formula	system	method	remark	result
amorphous phase of In-Ga-Zn-O with 10:1:1 cation stoichiometry	O atom (bonded to 3 In and 1 Zn; to 3 In without the defect; 2.49 Å from the defect) at an O vacancy holding one H (charge -1; as H on metal; the missing O was bonded to 3 In; nearest metals Ga at 1.6 Å, In at 2.1 Å, In at 2.1 Å, In at 2.2 Å and In at 3.9 Å)	HSE06 on r²SCAN geometries	such values missed their lab check; a learned potential made the glass; it may ionize in a larger cell; metals trap two of the electrons, and in HSE06 such forms are almost never as stable as charge +1; the sign means little, as η is near 1	¹⁷O C_Q 2.24 MHz
non-crystalline InGaZnO4	O atom (bonded to 1 In, 1 Ga and 1 Zn; to 1 In, 1 Ga and 2 Zn without the defect; 2.40 Å from the defect) at an O vacancy holding two H (charge 0; as two H on metals; the missing O was bonded to 1 In, 1 Ga and 1 Zn; nearest metals Ga at 1.9 Å, Zn at 2.3 Å, In at 2.5 Å, Ga at 2.8 Å and Ga at 3.1 Å)	LAK on r²SCAN geometries	such values missed their lab check; a learned potential made the glass; includes a lasting rearrangement of the glass	¹⁷O C_Q 4.99 MHz
amorphous phase of In-Ga-Zn-O with 2:2:1 cation stoichiometry	O atom (bonded to 3 In and 1 Zn; 3.80 Å from the defect) at interstitial H (charge -1; as H on metal; nearest metals Zn at 1.9 Å, In at 1.9 Å, In at 2.1 Å, In at 3.2 Å and In at 3.3 Å)	HSE06 on r²SCAN geometries	such values missed their lab check; a learned potential made the glass; usually not the lowest form at this charge	¹⁷O C_Q 1.21 MHz
amorphous In-Ga-Zn oxide (In:Ga:Zn = 2:1:1)	O atom (bonded to 1 In, 1 Ga and 2 Zn; 2.74 Å from the defect) at interstitial H (charge -1; as H on metal; nearest metals Zn at 1.6 Å, Ga at 1.8 Å, In at 3.0 Å, In at 3.2 Å and Zn at 3.3 Å)	LAK on r²SCAN geometries	such values missed their lab check; a learned potential made the glass; usually not the lowest form at this charge	¹⁷O C_Q 2.46 MHz
amorphous phase of In-Ga-Zn-O with 1:3:6 cation stoichiometry	O atom (bonded to 2 Ga and 2 Zn; 3.30 Å from the defect) at interstitial H (charge +1; as a hydroxyl; nearest metals Zn at 2.4 Å, Ga at 2.5 Å, Zn at 2.6 Å, Zn at 2.8 Å and Zn at 2.9 Å)	LAK on r²SCAN geometries	such values missed their lab check; a learned potential made the glass	¹⁷O C_Q 3.31 MHz
amorphous In-Ga-Zn oxide (In:Ga:Zn = 4:2:3)	O atom (bonded to 1 In, 1 Ga and 1 Zn; 3.03 Å from the defect) at an O vacancy holding one H (charge -1; as H on metal; the missing O was bonded to 3 In and 1 Zn; nearest metals In at 2.2 Å, In at 2.2 Å, Zn at 2.3 Å, In at 2.3 Å and Ga at 3.2 Å)	r2SCAN	such values missed their lab check; a learned potential made the glass; it may ionize in a larger cell; metals trap two of the electrons, and in HSE06 such forms are almost never as stable as charge +1	¹⁷O C_Q 4.82 MHz; asymmetry parameter of the nuclear quadrupole interaction 0.65
amorphous phase of In-Ga-Zn-O with 1:4:1 cation stoichiometry	O atom (bonded to 2 Ga and 1 Zn; 3.52 Å from the defect) at interstitial H (charge -1; as H on metal; nearest metals Ga at 1.6 Å, Ga at 1.7 Å, Ga at 2.9 Å, Ga at 3.1 Å and Ga at 3.2 Å)	LAK on r²SCAN geometries	such values missed their lab check; a learned potential made the glass; usually not the lowest form at this charge; the sign means little, as η is near 1	¹⁷O C_Q -4.55 MHz
amorphous phase of In-Ga-Zn-O with 5:1:3 cation stoichiometry	O atom (bonded to 2 In and 2 Zn; 3.03 Å from the defect) at an O vacancy (charge +2; the missing O was bonded to 2 In, 1 Ga and 1 Zn; nearest metals In at 2.3 Å, In at 2.3 Å, Zn at 2.5 Å, Ga at 2.9 Å and In at 3.3 Å)	LAK on r²SCAN geometries	such values missed their lab check; a learned potential made the glass; the structure isn't a minimum in HSE06; includes a lasting rearrangement of the glass	¹⁷O C_Q 1.58 MHz
amorphous In-Ga-Zn oxide (In:Ga:Zn = 1:2:1)	O atom (bonded to 1 Ga and 2 Zn; 2.99 Å from the defect) at interstitial H (charge -1; as a hydroxyl; nearest metals Ga at 2.5 Å, Ga at 2.6 Å, Ga at 2.9 Å, Ga at 3.0 Å and Zn at 3.2 Å)	r2SCAN	such values missed their lab check; a learned potential made the glass; metals trap two of the electrons, and in HSE06 such forms are almost never as stable as charge +1	¹⁷O C_Q 5.59 MHz; asymmetry parameter of the nuclear quadrupole interaction 0.40
amorphous ternary oxide containing indium and gallium in a mole ratio of 1 to 1	O atom (bonded to 2 In and 1 Ga at 1.84 to 2.38 Å), defect-free, quenched sample 3	HSE06 on r²SCAN geometries	such values missed their lab check; a learned potential made the glass	¹⁷O C_Q 5.80 MHz
amorphous ternary oxide containing gallium and zinc in a mole ratio of 5 to 1	O atom (bonded to 3 Ga; 2.85 Å from the defect) at an O vacancy holding two H (charge 0; as two H on metals; the missing O was bonded to 3 Ga; nearest metals Ga at 1.6 Å, Ga at 2.0 Å, Ga at 2.1 Å, Ga at 3.5 Å and Ga at 3.5 Å)	r2SCAN	such values missed their lab check; a learned potential made the glass	¹⁷O C_Q 5.30 MHz; asymmetry parameter of the nuclear quadrupole interaction 0.57
amorphous phase of In-Ga-Zn-O with 1:1:4 cation stoichiometry	O atom (bonded to 1 In, 1 Ga and 2 Zn; 3.47 Å from the defect) at interstitial H (charge +1; as a hydroxyl; nearest metals Zn at 2.5 Å, In at 2.6 Å, Ga at 2.7 Å, In at 2.8 Å and Zn at 2.9 Å)	HSE06 on r²SCAN geometries	such values missed their lab check; a learned potential made the glass	¹⁷O C_Q 3.48 MHz
amorphous Ga-Zn oxide (Ga:Zn = 1:2)	O atom (bonded to 1 Ga and 2 Zn at 1.80 to 1.96 Å), defect-free, quenched sample 1	HSE06 on r²SCAN geometries	such values missed their lab check; a learned potential made the glass	¹⁷O C_Q 4.65 MHz
non-crystalline In2O3	O atom (bonded to 4 In; 3.13 Å from the defect) at interstitial H (charge +1; as a hydroxyl; nearest metals In at 2.5 Å, In at 2.5 Å, In at 2.7 Å, In at 2.8 Å and In at 2.9 Å)	LAK on r²SCAN geometries	such values missed their lab check; a learned potential made the glass; the sign means little, as η is near 1	¹⁷O C_Q 1.73 MHz
amorphous In-Ga-Zn oxide (In:Ga:Zn = 2:3:1)	O atom (bonded to 1 In and 2 Ga; 3.00 Å from the defect) at an O vacancy (charge +2; the missing O was bonded to 1 In, 1 Ga and 1 Zn; nearest metals In at 2.8 Å, Zn at 2.9 Å, Ga at 3.1 Å, In at 3.3 Å and Ga at 3.5 Å)	r2SCAN	such values missed their lab check; a learned potential made the glass; includes a lasting rearrangement of the glass	¹⁷O C_Q 6.39 MHz; asymmetry parameter of the nuclear quadrupole interaction 0.38
amorphous phase of In-Ga-Zn-O with 4:1:1 cation stoichiometry	O atom (bonded to 3 In and 1 Zn; 3.00 Å from the defect) at interstitial H (charge -1; as a hydroxyl; nearest metals Ga at 2.3 Å, In at 2.4 Å, In at 2.6 Å, Zn at 2.7 Å and In at 2.7 Å)	LAK on r²SCAN geometries	such values missed their lab check; a learned potential made the glass; metals trap two of the electrons, and in HSE06 such forms are almost never as stable as charge +1	¹⁷O C_Q 2.39 MHz
amorphous In-Zn oxide (In:Zn = 1:5)	O atom (bonded to 4 Zn; 3.43 Å from the defect) at an O vacancy holding one H (charge -1; as H on metal; the missing O was bonded to 4 Zn; nearest metals Zn at 1.8 Å, Zn at 1.9 Å, Zn at 2.1 Å, Zn at 2.7 Å and Zn at 3.1 Å)	HSE06 on r²SCAN geometries	such values missed their lab check; a learned potential made the glass; it may ionize in a larger cell; metals trap two of the electrons, and in HSE06 such forms are almost never as stable as charge +1	¹⁷O C_Q 1.35 MHz
amorphous ternary oxide containing indium and gallium in a mole ratio of 2 to 1	O atom (bonded to 2 In and 1 Ga; 2.69 Å from the defect) at interstitial H (charge -1; as H on metal; nearest metals Ga at 1.8 Å, In at 1.8 Å, In at 2.9 Å, Ga at 3.0 Å and Ga at 3.3 Å)	r2SCAN	such values missed their lab check; a learned potential made the glass; usually not the lowest form at this charge	¹⁷O C_Q 4.79 MHz; asymmetry parameter of the nuclear quadrupole interaction 0.44
non-crystalline Ga2O3	O atom (bonded to 3 Ga at 1.82 to 1.87 Å), defect-free, quenched sample 1	r²SCAN with semicore states	such values missed their lab check; a learned potential made the glass	¹⁷O C_Q 4.95 MHz
amorphous phase of In-Ga-Zn-O with 1:3:2 cation stoichiometry	O atom (bonded to 2 Ga and 1 Zn; 2.95 Å from the defect) at an O vacancy holding one H (charge -1; as H on metal; the missing O was bonded to 1 In, 1 Ga and 1 Zn; nearest metals Zn at 1.8 Å, In at 2.3 Å, Ga at 2.8 Å, Zn at 3.2 Å and Ga at 3.5 Å)	HSE06 on r²SCAN geometries	such values missed their lab check; a learned potential made the glass; metals trap two of the electrons, and in HSE06 such forms are almost never as stable as charge +1; includes a lasting rearrangement of the glass; the sign means little, as η is near 1	¹⁷O C_Q 5.45 MHz
amorphous ternary oxide containing indium and zinc in a mole ratio of 1 to 2	O atom (bonded to 4 Zn; 2.90 Å from the defect) at interstitial H (charge +1; as a hydroxyl; nearest metals Zn at 2.4 Å, Zn at 2.6 Å, Zn at 2.6 Å, In at 2.7 Å and Zn at 2.8 Å)	r2SCAN	such values missed their lab check; a learned potential made the glass	¹⁷O C_Q 2.36 MHz; asymmetry parameter of the nuclear quadrupole interaction 0.31
amorphous phase of In-Ga-Zn-O with 2:1:2 cation stoichiometry	O atom (bonded to 2 In, 1 Ga and 1 Zn at 1.88 to 2.23 Å), defect-free, quenched sample 3	HSE06 on r²SCAN geometries	such values missed their lab check; a learned potential made the glass	¹⁷O C_Q 4.64 MHz
amorphous phase of In-Ga-Zn-O with 2:1:3 cation stoichiometry	O atom (bonded to 2 In, 1 Ga and 1 Zn at 1.89 to 2.36 Å), defect-free, quenched sample 2	r2SCAN	such values missed their lab check; a learned potential made the glass	¹⁷O C_Q 2.74 MHz; asymmetry parameter of the nuclear quadrupole interaction 0.36